compound, system, method, remark, ¹⁷O quadrupolar coupling constant C_Q [MHz]
amorphous InGaZnO₄ with a low mass density of 4.75 g cm⁻³, "O atom (bonded to 1 In and 2 Ga; 2.56 Å from the defect) at interstitial H (charge -1; as H on metal; nearest metals In at 1.9 Å, Zn at 1.9 Å, In at 2.3 Å, Ga at 3.1 Å and In at 3.3 Å)", LAK on r2SCAN geometries, such values missed their lab check; a learned potential made the glass; usually not the lowest form at this charge; includes a lasting rearrangement of the glass, 4.84